With r2SCAN+U shifted to the HSE06 gap, we obtain for NaUO<sub>2</sub>(CO<sub>3</sub>) (#31) a refractive index at long wavelengths of 1.68, an electronic permittivity of 2.82, a refractive index at 589 nm of 1.70, a birefringence at long wavelengths of 0.131, a birefringence at 589 nm of 0.134 and a Abbe number of 54.

Calculations on RbMnP (#129) with r2SCAN+rVV10 yield a mean Bader basin volume (Rb) of 27.7 Å³, a mean Bader basin volume (Mn) of 13.6 Å³ and a mean Bader basin volume (P) of 30.8 Å³.

Calculations on Li<sub>6</sub>Cr<sub>2</sub>O<sub>7</sub> (#2) with r2SCAN+U yield an energy above hull of 25 meV/atom and a density of 3.26 g/cm³.

With r2SCAN, we obtain for K<sub>2</sub>LiCu<sub>3</sub>F<sub>12</sub> (#5) a volume of 14 Å³/atom.